DFT results

HfAl2O5 with an amorphous structure, reaction Al-O + NH3 → Al-NH2 + H-O of one molecule with one Al-O bond, TS for attack on Al at one typical site: 1.85 Å bond, Al with 5 O neighbors, leaving O with 3 Al neighbors, angles to the bond 100° and 131° by r2SCAN+rVV10 (remark: a learned potential made the glass; other bonds change too) → q_Bader(attacked Al) 2.50 e, q_Bader(leaving O) -1.53 e, Bader charge of the nitrogen from the molecule -1.54 e, QTAIM charge of the transferred H atom 0.65 e